Formula, Space group, Method, "Phonon mean free path at which the normalized cumulative κ_L reaches 0.5 (BTE with r2SCAN, T = 300 K) [nm]", Proportion of heat-carrying phonon scattering due to four-phonon interactions in an r2SCAN BTE calculation at 300 K [%]
Tb2PbTe, I41/amd, DFT-r2SCAN, 42.9, 14.0